First-principles data

Formula & Symmetry & System & Theory & Remark & Result \\
\hline
Ge$_2$MgSe$_2$Te & Immm & - & HISS+SOC & - & calculated lowest direct band-gap energy E$_{dir}$ 1.445 eV \\
Y$_3$InN & Pm$\bar{3}$m & +2.25% biaxial strain in the (001) plane, other dimensions held & HSE & - & calculated band gap 0.00 eV \\
MgCu$_2$In$_2$S$_5$ & Cm & +4.5% biaxial strain in the (010) plane & PET-OMAD-S+D3(BJ) (machine-learned potential) & - & total energy per atom referenced to zero strain 29.33 meV per atom; mean in-plane stress (negative in compression) 5.036 GPa \\
MnPdCuGe$_2$ & I$\bar{4}$m2 & - & SevenNet-l3i5 (machine-learned potential) & without LO-TO splitting & highest phonon wavenumber at q = 0 (without LO–TO splitting) 327 cm-1 \\
Zr$_3$HfN$_4$ & Pmm2 & - & r²SCAN & - & near-Fermi-level density of states (DOS, window half-width ≈ 0.2 eV) 0.259 states/eV per atom \\
LuRu & Pm-3m & - & PET-OMAD-S (machine-learned potential) & - & shear modulus (VRH average) 52.88 GPa; Hill-averaged Young's modulus 139.9 GPa; c$_{11}$ 218.5 GPa; c$_{12}$ 87.90 GPa; c$_{44}$ 45.92 GPa; Poisson's ratio (Voigt–Reuss–Hill average) 0.323 \\
SrGaTlS4 & P4/nbm & - & rMS-RPBEl & - & calculated band gap 2.03 eV \\
In$_4$Al$_3$P$_7$ & R3m & - & GGA-PBEsol & doubtful & average ε$_∞$ 9.725; polarization-averaged long-wavelength refractive index 3.119 \\